DFT results

La5GaSe4 [I4/m] by GGA-PBEsol => stiffness matrix element C33 176.5 GPa, stiffness matrix element C44 20.10 GPa, isotropic Poisson ratio (VRH) 0.283, longitudinal sound speed in the polycrystalline material 4.275 km s⁻¹, S-wave velocity of the polycrystalline material 2.353 km s⁻¹, ΘD (elastic) 257.6 K
Ca2Mg4Zn [R-3m] by PET-MAD-S 1.6 (machine-learned potential) => formation energy from the elements -0.06 eV/atom
tetragonal Fe5Pt2Pd2Ni [P4mm, #99] by PBEsol+DMFT => largest persistent d-electron local moment in the paramagnet 2.696 μ_B, maximum instantaneous local moment of a d shell 2.869 μ_B
PdNi7Ge4 [Pm], Ir substituting for Ni (site 2 of 7), 1 in 14 by SOGGA => density of states within about 0.4 eV of the Fermi energy 0.457 states/eV per atom